At the DFT-PBEsol level, a (10-10)-oriented film of Na3Sr3Sb2Bi (about 14 Å thick, orientation given in the ordered crystal's axes, with calcium in place of the outermost strontium) shows an electron affinity of 2.69 eV. At the hybrid DFT (HSE06) level, BiIn3S6 (0 1 0) [P2_1/m] (5.8-Å-thick slab) shows an electron affinity of 4.60 eV. According to r²SCAN+D3(BJ), a sheet of HfSeTe [C2/m] (2 layers) has an electron affinity of 4.85 eV. At the hybrid DFT (HSE06) level, α-ThCl4 (1 0 0) (12.9-Å-thick slab) shows an electron affinity of 3.64 eV. According to DFT (r2SCAN), the (010) surface of TlFeBr3 [Pnma] (5.7 Å film) has an electron affinity of 4.53 eV. At the hybrid DFT (HSE06) level, the (10-11) surface of Rb2Sb2Al2O7 [P-3m1] (12.7 Å film) shows an electron affinity of 2.27 eV. At the LDA+SOC level, a 2D sheet of SiSe2 [P-4m2] (number of layers: 3) shows an electron affinity of 4.10 eV. According to hybrid DFT (HSE06), HgZnS2 (0 1 0) [Pna2_1] (11.9-Å-thick slab) has an electron affinity of 4.16 eV. At the DFT (r2SCAN) level, the (100) surface of SrYSe2F [P4/nmm] (4.1 Å film) shows an electron affinity of 3.46 eV. At the rVV10 level, a 2D sheet of LaPtI [P-3m1] (number of layers: 2) shows an electron affinity of 4.15 eV. According to PBEsol+D3, Al2B2P3As (11-20) [P3m1] (3.5-Å-thick slab) has an electron affinity of 4.06 eV. At the HSE12 level, CuAl2AsSe2 (1 0 0) [I-4m2] (9.9-Å-thick slab) shows an electron affinity of 4.69 eV.